| Compound | Space group | System | Theory | Remark | Result | experiment |
|---|---|---|---|---|---|---|
| cubic calcium hafnate | - | at 12 GPa | DFT-PBEsol | - | mean electron effective mass 0.47 electron masses | - |
| MgZn₃P₂S | P4/mmm | - | AM05 | - | density of states within about 0.2 eV of the Fermi level 0.357 states/eV per atom | - |
| SnSiO₄ | Cmmm | +2.4% biaxial strain in the (001) plane, other dimensions held | DFT-PBEsol | without LO-TO splitting | highest zone-center phonon frequency 765 cm⁻¹ | - |
| HfZr₂SnS₈ | C2/m | +3% biaxial strain in the (001) plane, other dimensions held | DFT-PBE | - | energy relative to the unstrained cell 11.63 meV/atom; mean in-plane stress, positive in tension 2.686 GPa | - |
| Zr₂CN | R3̄m | - | DFT-PBE | - | density of states within about 0.2 eV of the Fermi level 0.257 states/eV per atom; mean Fermi velocity 8.044 10⁵ m/s | - |
| CoNi₃Cu₈ | Pm3̄m | - | SevenNet-0 (machine-learned potential) | - | formation energy 0.45 eV per atom | - |
| MoWTe₄ | P3̄m1 | - | rev-vdW-DF2 | - | volume 25.6 Å³ per atom | - |
| K2PtH4 | I4/mmm | - | optB88-vdW | - | elastic constant C33 37.79 GPa; elastic constant C44 9.35 GPa; Poisson's ratio (Hill average) 0.289; longitudinal speed of sound in a polycrystal 2.888 km/s; transverse speed of sound in a polycrystal 1.574 km/s; elastic Debye temperature 200.0 K | - |
| tin monoxide | Pmn2₁ | +1% biaxial strain in the (010) plane | HSE06@PBE | - | calculated smallest direct gap 2.627 eV | unstrained SnO (P4/nmm): smallest direct gap 2.5 eV |
| rutile VO2 | P42/mnm | - | AM05 | - | net magnetic moment 0.33 μB per atom | - |
| Cd₂ZnTe₃ | I4̄m2 | - | DFT (LDA) | without LO-TO splitting | highest zone-center phonon frequency 188 cm⁻¹ | - |
| niobium phosphide | I4₁md | -4.5% biaxial strain in the (100) plane, other dimensions held | DFT-PBE | - | energy relative to the unstrained cell 95.20 meV/atom; mean in-plane stress, positive in tension -23.11 GPa | - |
| TaSbSe5 | Pm | at 2 GPa | PET-MAD-S 1.6+D3(BJ) (machine-learned potential) | doubtful: it relaxed to a cell whose proportions differ from the given one's by over 8% | volume 28.1 Å³ per atom | - |
| tungsten trioxide | Cmcm | -2% uniaxial strain along [100] | MACE-MPA-0 (machine-learned potential) | - | lowest optical phonon at the zone centre (negative if imaginary) -76.84 cm⁻¹ | - |
| Ta₃VO₁₀ | Pm | - | DFT (LDA) | doubtful | mean electron effective mass 1.66 electron masses | - |
| MnFeNi₂ | Pmmm | - | revPBE | - | density of states within about 0.4 eV of the Fermi level 0.889 states/eV per atom; largest spin moment on one atom 2.841 μB | - |
| TaNb2WB4 | R3m | - | DFT-PBE | - | volume 11.9 Å³ per atom | - |
| TaWS4 | Cm | +1.2% uniaxial strain along [100] | DFT-r2SCAN | doubtful: the average over energy may be far from the value at the Fermi level itself, and can even change the other way | density of states within about 0.4 eV of the Fermi level 0.283 states/eV per atom | - |
| niobium nitride | I4₁md | -0.75% biaxial strain in the (001) plane | DFT-r2SCAN | without LO-TO splitting | highest zone-center phonon frequency 590 cm⁻¹ | - |
| Hf₃S₅Te | - | two-dimensional (2D) nanosheet, +6% biaxial strain in its plane | DFT-PBE | - | energy relative to the unstrained cell 66.32 meV/atom; mean in-plane stress, positive in tension 4.071 N/m | - |
| TeO3 | R-3c | at 15 GPa | PBE+D3(BJ) | - | lowest optical phonon at the zone centre (negative if imaginary) 168.7 cm⁻¹ | - |
| Cu₃In₂GaSe₆ | P4̄m2 | +1% biaxial strain in the (001) plane | revPBE+D3(BJ) | - | volume 23.5 Å³ per atom | - |
| Ba3SrCo4O12 | Pm | no spin | DFT-PBE | doubtful: it includes the strain energy of another functional's geometry | energy relative to the ferromagnetic start 119.8 meV per Co atom | - |
| Sn₃Si₅ | P4̄3m | - | B3LYP | - | calculated band gap 1.66 eV | - |